First-principles data

compound; case; theory; length of its Si-Si bond to the surface or its ligands (before the kick) [Å]; mean length of its Si-Cl bonds to the surface or its ligands (before the kick) [Å]; mean Bader charge on the bonded Cl neighbors before the kick [e]
(111) face of silicon with every top atom singly terminated by hydrogen and a subsequent HCl loading of 2.6 nm⁻²; recoil ejection of Si from the surface, kick along the outward normal to the Si atom and not to its ligands, which has 1 Si-Si and 3 Si-Cl bonds to the surface or its ligands and lies 0.82 Å below the highest atom, 1.15 nm² cell at 0 K; r²SCAN; 2.34; 2.05; -0.73